DFT-LDA gives Ca2ZrTiO6 (space group I4/m) (remark: doubtful) a hole effective mass (harmonic mean over directions) of 0.728 mₑ.
DFT-LDA predicts that the (11-20) surface of BaMgC2O6 (space group R-3m) (5.0 Å film) has a calculated band gap of 3.88 eV.